PBEsol on HSE06 geometries predicts that the Ru interstitial (Ru_i) in elemental silicon (charge 0, spin 1, about Td symmetry, nucleus: Si with 4 Si at 2.35 to 2.36 Å, 5.93 Å from the atom with the most spin, mean of 12 alike) has a spin density integrated over the atom's Voronoi cell of 0.008 electrons.